Q: What does r2SCAN meta-GGA give for a (011̄2)-oriented Zn₂Ti₅N₃ surface in R3̄m, No. 166?
A: The E_surf is 1.72 J/m^2.

Task: estimate the r2SCAN meta-GGA result for a (221)-oriented BeGeAsP surface in Cc, No. 9.
Answer: E_surf 1.08 J/m^2

Task: estimate the DFT (PBEsol) result for a (102)-oriented ThCr₂Si₂C surface in P4/mmm, No. 123.
Answer: E_surf 2.19 J/m^2

Q: What does r2SCAN meta-GGA give for a (310)-oriented zircon-type TbAsO₄ surface?
A: The E_surf is 0.90 J/m^2.

Q: What does r2SCAN+rVV10 give for the (123) surface of Cs2Mg3Te4 in Ibam?
A: The E_surf is 0.35 J/m^2.

Task: estimate the r2SCAN+rVV10 result for a (210)-oriented ordered ZnSe₀.₈S₀.₂ surface in I4̄, No. 82.
Answer: E_surf 0.58 J/m^2

Task: estimate the r2SCAN meta-GGA result for a (010)-oriented Sc₃PS₂ surface in Immm, No. 71.
Answer: E_surf 0.73 J/m^2

Task: estimate the r2SCAN+rVV10 result for a (101̄)-oriented PdS₂Cl₆ surface in P1̄, No. 2.
Answer: E_surf 0.18 J/m^2

Task: estimate the r2SCAN meta-GGA result for a (010)-oriented Hf₂O surface in Pnnm, No. 58.
Answer: E_surf 1.97 J/m^2

Task: estimate the r2SCAN+rVV10 result for a (211)-oriented chalcopyrite ZnGeSb₂ surface in I4̄2d, No. 122.
Answer: E_surf 0.73 J/m^2

Q: What does r2SCAN meta-GGA give for a (100)-oriented CaRh₂O₄ surface in Pnma, No. 62?
A: The E_surf is 1.47 J/m^2.

Task: estimate the r2SCAN meta-GGA result for the (112) surface of La2CoO4 in P42/ncm.
Answer: E_surf 0.96 J/m^2